Computed values

Crystal; Space group; Theory; Result
CsKNpS3; C2/c, no. 15; r2SCAN+rVV10; "DOS effective mass md* of the conduction band 7.4 m_e; conduction-band effective DOS at room temperature 5.1e+20 cm⁻³; spacing of the two lowest conduction bands in the spin channel of the CBM 0.03 eV; absolute energy difference between the majority- and minority-spin conduction band edges 1.12 eV; mh 5.3 m_e; hole density-of-states effective mass 4.5 m_e"
MnN; P63/mmc; r²SCAN; "Mn-3d N(EF) per eV per Mn atom 0.49; N-2p N(EF) per eV per N atom 0.22"